Simulation summary

According to DFT (r2SCAN), Cd substituting for Ga in Au3Ag3Ga (space group P63/m) (1 in 4) has an average DOS within approximately ±0.4 eV of the Fermi level of 0.264 states/eV per atom.
At the r2SCAN+D3(BJ)-ATM+SOC level, a neutral Cu vacancy (site 2 of 4) in Cu9ZnGa2 (space group P4/mmm) (48-atom cell, from the pure elements) (remark: doubtful: it includes the strain energy of another functional's geometry) shows an E_f of 0.9 eV.
At the hybrid DFT (HSE06) level, Re substituting for Ti in Ti3Pt (space group Pm-3n) (1 in 24) shows a ΔE_sub of -0.4 eV.
According to rigid-ion Morse (force field), Ca2ZnO3 (space group Cmc21) has an incompressibility of 99 GPa.
At the DD-PBE0 level, orthorhombic MgO₃V (space group Cmcm) (remark: doubtful) shows a calculated largest gap near EF of 5.061 eV.
According to DFT (r2SCAN), trigonal H₆K₂NiPd (space group P3̄m1) has an average DOS within approximately ±0.4 eV of the Fermi level of 0.091 states/eV per atom.
According to HSE06+D3(BJ), a neutral O interstitial in Sb4Se3 (space group R-3m) (28-atom cell, Se-rich) (remark: doubtful: it includes the strain energy of another functional's geometry) has an E_f of -0.9 eV.
At the DFT-PBEsol level, the (112̄0) facet of rhombohedral GaRu₂Sc₄Zn (space group R3̄m) (11.4 Å film) shows a calculated energy gap of 0.0 eV.
At the hybrid DFT (HSE06) level, neutral copper on the magnesium site in tetragonal Cu₂GeMgSe₄ (space group I4̄2m) (32-atom cell, from the pure elements) (remark: doubtful: it includes the strain energy of another functional's geometry) shows an E_f of 2.6 eV.
According to MS1, a 2D sheet of hexagonal MnS₂ (space group P6₃mc) (4 layers) has a largest atomic spin magnetic moment of 2.913 Bohr magnetons.
At the r2SCAN+D3(BJ) level, the neutral selenium vacancy (site 3 of 4) in trigonal Pt₃Se₈Ti (space group P3̄m1) (36-atom cell) shows an average outward displacement of the defect's nearest neighbors of 0.355 Å and a max. displacement of host atoms of 0.384 Å.
At the MS-B86bl level, the (010) surface of Au4Al (space group Cmmm) (14.6 Å film) shows an average DOS within approximately ±0.2 eV of the Fermi level of 0.352 states/eV per atom.
At the r2SCAN+D3(BJ)-ATM+SOC level, orthorhombic Sc₃Se (space group Cmcm) shows an average DOS within approximately ±0.2 eV of the Fermi level of 0.966 states/eV per atom.
At the DFT-PBEsol level, the (100) facet of tetragonal Cu₂Pd₅Sb (space group I4/mmm) (8.1 Å film) shows a surface energy per unit area of 1.6 J m-2.
According to hybrid DFT (HSE06), neutral calcium on the strontium site in tetragonal CaIr₂Si₂Sr (space group P4mm) (24-atom cell, from the pure elements) (remark: doubtful: it includes the strain energy of another functional's geometry) has an E_f of 0.0 eV.
According to hybrid DFT (HSE06), Mg2Si2P3As (space group C2) has a calculated largest gap near EF of 1.964 eV and a calculated E_gap (HOMO-LUMO) of 1.964 eV.
According to BEEF-vdW, the (100) facet of tetragonal AcNaPb₂S₄ (space group I4/mmm) (14.8 Å film) (remark: doubtful: it includes the strain energy of another functional's geometry) has a surface energy per unit area of 0.4 J m-2.
At the DFT (r2SCAN) level, triclinic C₃MoTaTi₂ (space group P1̄) shows a cell volume per atom of 12 Å³ per atom.
According to DFT (r2SCAN), a platinum atom occupying a palladium lattice site (next to 2 Cu, 3 In and 7 Pd) in monoclinic CuInPd₄ (space group C2/m) (1 in 24) has a lattice parameter a of 8.866 Å, a lattice parameter b of 3.816 Å, a c lattice constant of 5.657 Å, an average nearest-neighbor distance at the 12-coordinate dopant site of 2.791 Å and a relative variation of the volume per atom of 0.086 %.
At the TM level, monoclinic Cu₂NiSn₄ (space group C2/m) (remark: doubtful: it includes the strain energy of another functional's geometry) shows an E_form of -0.2 eV per atom.
At the hybrid DFT (HSE06) level, a neutral oxygen interstitial defect in tetragonal Ca₂GaP₃Pt₇ (space group I4̄m2) (26-atom cell, from the pure elements) (remark: doubtful: it includes the strain energy of another functional's geometry) shows an E_f of -1.7 eV.
According to DFT-PBEsol, the neutral molybdenum vacancy (site 1 of 4) in tetragonal Mo₇Ta (space group P4/mmm) (32-atom cell) has an average DOS within approximately ±0.4 eV of the Fermi level of 0.640 states/eV per atom.
At the HSE06+D3(BJ) level, Bi substituting for Pt in 1T-PtSe2 (space group P-3m1) (1 in 9) shows an average DOS within approximately ±0.4 eV of the Fermi level of 0.103 states/eV per atom.
At the hybrid DFT (HSE06) level, SrPd2Sb (space group Pmmn) shows a calculated energy gap of 0.0 eV.